First-principles data

At the r2SCAN level, the neutral Va_{Te} defect (site 4 of 5) in Cd₃SeTe₅Zn₃ (space group P3m1) (36-atom cell) shows a mean outward shift of the defect site's first shell of neighbours of -0.645 Å and a largest shift of a host atom of 0.712 Å.

At the r2SCAN level, the neutral Va_{O} defect (next to 1 Hf and 2 Sn) in HfO₄Sn (space group I-4m2) (30-atom cell) shows a mean outward shift of the defect site's first shell of neighbours of -0.089 Å and a largest shift of a host atom of 0.246 Å.

At the r2SCAN level, the neutral Va_{Y} defect in GaGe₃Ir₄Y₂ (space group P-4m2) (30-atom cell) shows a mean outward shift of the defect site's first shell of neighbours of -0.005 Å and a largest shift of a host atom of 0.250 Å.

At the r2SCAN level, the neutral Va_{Ag} defect (site 2 of 2) in Ag₂SbSn (space group P2₁/m) (32-atom cell) shows a mean outward shift of the defect site's first shell of neighbours of -0.094 Å and a largest shift of a host atom of 0.278 Å.

According to r2SCAN, the neutral Va_{Pd} defect (12-fold site) in AsCoPd₅ (space group P4/mmm) (28-atom cell) has a mean outward shift of the defect site's first shell of neighbours of -0.042 Å and a largest shift of a host atom of 0.073 Å.

According to r2SCAN, the neutral Va_{Zn} defect (site 4 of 6) in MgO₇Zn₆ (space group Cm) (28-atom cell) has a mean outward shift of the defect site's first shell of neighbours of 0.204 Å and a largest shift of a host atom of 0.227 Å.

At the r2SCAN level, the neutral Pd_{Hf} defect in AuHfPd₂ (space group P4/mmm) (32-atom cell) shows a mean outward shift of the defect site's first shell of neighbours of 0.035 Å and a largest shift of a host atom of 0.076 Å.

At the r2SCAN level, the neutral Ag_{Pt} defect in Ag₃Pt₂Sc₃ (space group P31m) (24-atom cell) shows a mean outward shift of the defect site's first shell of neighbours of 0.027 Å and a largest shift of a host atom of 0.099 Å.